| Crystal | Symmetry | Functional | Deformation potential constant E1 for electrons [eV] |
|---|---|---|---|
| BiCd2O2(AsO4) | Cmc21 | strained cells' levels (r2SCAN, without spin-orbit coupling) | 2.5 |
| KSb₃O₄Cl₂ | Amm2 | strained cells' levels (r2SCAN, without spin-orbit coupling) | 4.9 |
| HgZn3Se4 | Pmn21 | strained cells' levels (r2SCAN, without spin-orbit coupling) | 5.8 |
| NbCu₂KSe₄ | Ama2 | strained cells' levels (r2SCAN, without spin-orbit coupling) | 1.1 |